Calculations on a C dangling bond (backed by three C, a C on a Si site of the top layer) with N in place of the C near the interface of SiO2 on the polar faces of 4H-SiC (model 4) (interface 1 (SiO$_2$ on the silicon face, (0001), of 4H-SiC), 1.1 Å into the 4H-SiC) with hybrid DFT (HSE06) (remark: one site in one model) yield a net spin magnetic moment in charge state +2 of 0.00 μB, a shortest bond length of the N atom, to C, charge state +2 of 1.456 Å and an IAO partial charge on N (charge state +2) of 0.12 e.
With hybrid DFT (HSE06), we obtain for O vacancy in the vicinity of the a-InGaZnO$_4$/a-Al$_2$O$_3$ interface (at a depth of 5.1 Å in amorphous Al$_2$O$_3$ from interface 1, 4-fold coordinated by Al) (remark: one site in one model) a net spin magnetic moment in charge state +1 of 1 μB, a minimum Al–Al distance across the vacancy (q = +1) of 2.85 Å and a largest atomic Hirshfeld spin population, on Al, charge state +1 of 0.36 μB.
Calculations on an O vacancy next to 2 substitutional N on 2 neighboring O sites, near the interface of amorphous SiO$_2$ on amorphous InGaZnO$_4$ (1.2 Å from interface 2 on the amorphous InGaZnO$_4$ side) with hybrid DFT (HSE06) (remark: one site in one model) yield a net spin magnetic moment in charge state 0 of 0.00 μB.